DFT results

According to r2SCAN+rVV10, the BPO4(100)/BAsO4(100) interface has an ideal work of separation of 1.72 J/m^2, a smallest cross-interface atomic separation of 1.46 Å and an interface dipole barrier of 0.490 eV.